compound & space group & case & functional & result \\
\hline
TiSn3S7Se & Cm, No. 8 & neutral point defect Se_Sn (next to 6 S), 24-atom cell, from the pure elements & PET-OMAD-S+D3(BJ) (machine-learned potential) & formation enthalpy 1.87 eV \\
2H-AlP & - & (11-20)-oriented surface, 7.8 Å film & PBE & IP 5.87 eV \\